Calculated properties

Compound  Case  Theory  Remark  Result
amorphous HfO$_2$ with 6.7×10¹⁴ OH/cm²  reaction O-Hf(NEtMe)3* + H2O → O-Hf(NEtMe)2(OH)* + HNEtMe (co-reactant's ligand exchange; following O-H* + Hf(NEtMe)4 → O-Hf(NEtMe)3* + HNEtMe; the grafted Hf is bonded to two O and one OH of the surface), lateral cell area of 1.19 nm²  HSE06-D3(BJ)//r2SCAN+rVV10  not checked against measurements; one patch of a glass that a learned potential made; the reference surface relaxed to a lower form  binding energy before reaction (negative if bound) -0.72 eV; net reaction energy including product desorption, from separated reactants to separated products -0.45 eV; overall reaction energy at the best site found, separated reactants to separated products -0.54 eV; E$_{rxn}$ with the gaseous product still adsorbed, relative to the separated reactants -1.08 eV; energy needed to release the adsorbed product into the gas phase 0.63 eV
(2×1) phase of Cl-covered Ge(001)  reaction SiH2Cl2(g) + Cl* → H* + SiHCl3(g) (exchange with a surface group; the two bonds swap partners) at a surface Ge atom, lateral cell area of 2.56 nm²  RPBE//r2SCAN+rVV10  not checked against measurements  binding energy before reaction (negative if bound) 0.24 eV; net reaction energy including product desorption, from separated reactants to separated products -0.37 eV; E$_{rxn}$ with the gaseous product still adsorbed, relative to the separated reactants 0.52 eV; energy needed to release the adsorbed product into the gas phase -0.89 eV
AlN(10-10) with each surface Al terminated by one F and each surface N by one H  etch step *Al + *NH2 + HF(g) → *Al-F + NH3(g) (HF turning NH2 into NH3; once the site has reacted with 1 HF), 0.93 nm² slab model  rev-vdW-DF2//r2SCAN+rVV10  not checked against measurements  binding energy of the reactant to the surface (negative if bound) -0.50 eV; reaction energy ΔE$_r$ (free reactants → free products) -0.92 eV; energy of reaction from infinitely separated reactants to surface-bound products prior to desorption -2.07 eV; energy required to desorb the volatile reaction product 1.15 eV
clean GaSb (110) facet  reaction H2Se(g) → SeH* + H* (dissociative adsorption; SeH goes to the Ga atom and H to the Sb atom) at two bonded surface atoms (bare Ga and bare Sb), lateral cell area of 1.58 nm²  ωB97M-V//r2SCAN+rVV10  not checked against measurements  binding energy before reaction (negative if bound) -0.72 eV; reaction energy relative to the separated reactants -0.98 eV